Calculations on PbZnSSe (R3m) with DFT-PBEsol yield a lowest optical phonon at the zone centre (negative if imaginary) of 60.84 cm⁻¹. Calculations on ordered Ta₁.₅Nb₀.₅O₅ (Cm) (+0.75% biaxial strain in the (100) plane) with DFT-PBEsol yield an energy relative to the unstrained cell of 1.877 meV/atom and a mean in-plane stress, positive in tension of 3.154 GPa. Calculations on w-AlN (-1.6% uniaxial strain along [0001]) with DFT-r2SCAN yield a hole mass (harmonic mean over directions) of 0.696 m_e, an energy relative to the unstrained cell of 2.937 meV/atom and a uniaxial stress, positive in tension of -5.346 GPa. With DFT-PBE, we obtain for VNbC2 (P-6m2) a net magnetic moment of 0.16 μB per atom. Calculations on Ti2CoCu (P4mm) with EAM (force field) yield a lowest optical phonon at the zone centre (negative if imaginary) of 173.2 cm⁻¹. With HSE06@PBE, we obtain for Ruddlesden-Popper Sr₂ZrO₄ (-3% biaxial strain in the (001) plane) a theoretical band gap of 5.46 eV. With DFT-PBE, we obtain for PtCu₅Al₂ (R3̄m) a volume of 13.0 Å³ per atom. With DFT-PBEsol, we obtain for Hf₅Co₄Ni (P4/mmm) (+2% biaxial strain in the (001) plane) a lattice constant a of 3.176 Å, a lattice constant c of 15.20 Å, a density of 12.85 g/cm³, a mean distance to the nearest neighbour of 2.706 Å, a shortest distance from Co to its first shell of neighbours of 2.695 Å and a longest distance from Co to its first shell of neighbours of 2.722 Å.